Computed values

- Co(0001) (clean surface), surface Co atom (bonded to 9 Co, and to O of the adsorbate; 0.1 Å above the adsorbate-free surface's top heavy atom; one of 4 alike) beside the adsorbed product of the step O2 → O* + O* (O2 dissociates at its O-O bond), coverage 1.19 per nm²: r2SCAN ΔSCF on r2SCAN+rVV10 geometries (remark: its calibration, in a metal, may not carry over; the product may have lower forms; about the mean of a spin-split line) Co 2p3/2 core-level binding energy relative to E$_{F}$ (calibrated against one experimental peak) 778.48 eV
- NiSi(010) (clean surface, Pnma indexing, b = shortest axis), Co atom (bonded to 5 C and Co) of intact adsorbed dicobalt hexacarbonyl tert-butylacetylene, coverage 0.44 per nm²: r2SCAN ΔSCF on r2SCAN+rVV10 geometries (remark: its lab check passed, but had no case like this; the thin slab distorts; the surface is metastable, as it has a lower form; partly dissociated, with a bond stretched by over 18%; its calibration, in a metal, may not carry over; a bond of the surface opens; less sure for a transition metal in a compound) Co 2p3/2 core-level binding energy relative to E$_{F}$ (calibrated against one experimental peak) 779.34 eV
- bare Pt(111), Co atom (in C6H5CoO; bonded to 6 C, and to 2 Pt of the surface) of the adsorbed product of the step CoCp(CO)2 → Co(C5H5)(CO)* + CO*, coverage 0.94 per nm²: RPBE ΔSCF on r2SCAN+rVV10 geometries (remark: its lab check passed, but had no case like this; not fully relaxed in its magnetic state; its calibration, in a metal, may not carry over; the product may have lower forms; less sure for a transition metal in a compound) Co 2p3/2 core-level binding energy relative to E$_{F}$ (calibrated against one experimental peak) 778.62 eV
- clean monoclinic HfO$_{2}$(001) slab, Co atom (bonded to 7 C, and to 2 Hf of the surface) of intact adsorbed CoCp(CO)2, coverage 0.95 per nm²: r2SCAN ΔSCF on r2SCAN+rVV10 geometries (remark: its lab check passed, but had no case like this; the surface is metastable, as it has a lower form; its calibration, in a metal, may not carry over; a bond of the surface opens; less sure for a transition metal in a compound) Co 2p3/2 core-level binding energy (CLBE, from the surface's pre-adsorption vacuum level, aligned to one measured peak) 785.17 eV
- W(110) (clean surface), Co atom (bonded to 7 C, and to W of the surface) of intact adsorbed CoCp(CO)2, coverage 0.88 per nm²: PBEsol ΔSCF on r2SCAN+rVV10 geometries (remark: its lab check passed, but had no case like this; its calibration, in a metal, may not carry over; at best metastable, as a reacted form is lower; less sure for a transition metal in a compound) Co 2p3/2 core-level binding energy relative to E$_{F}$ (calibrated against one experimental peak) 779.30 eV
- bare, unpassivated (10-10) AlN, Co atom (in C12H10Co2O6; bonded to 6 C) of reacted dicobalt hexacarbonyl tert-butylacetylene (rearranged), coverage 0.59 per nm²: PBEsol ΔSCF on r2SCAN+rVV10 geometries (remark: its lab check passed, but had no case like this; its calibration, in a metal, may not carry over; other products may be lower; less sure, as electrons probably drifted into a level that the hole pulls down; less sure for a transition metal in a compound) Co 2p3/2 core-level binding energy (CLBE, from the surface's pre-adsorption vacuum level, aligned to one measured peak) 785.72 eV